Compound, Symmetry, Case, Method, Result
rock-salt NTi, Fm-3m, "-3.6% uniaxial deformation along [110], cell otherwise fixed", GFN1-xTB (tight binding), E_strained − E_unstrained 13.95 meV/atom; tension-positive uniaxial stress -15.19 GPa
B3N2As, I-4m2, -3% uniaxial strain along [100], GFN1-xTB (tight binding), E_strained − E_unstrained 13.85 meV/atom; tension-positive uniaxial stress -18.43 GPa
Ca3NSb, Pm-3m, -2% biaxial strain in the (111) plane, PET-OMAD-S (machine-learned potential), E_strained − E_unstrained 8.427 meV/atom; ⟨σ∥⟩ (tension positive) -3.154 GPa
MgZnSe2, P3m1, -0.5% biaxial strain in the (0001) plane, SevenNet-l3i5 (machine-learned potential), E_strained − E_unstrained 0.341 meV/atom; ⟨σ∥⟩ (tension positive) -0.429 GPa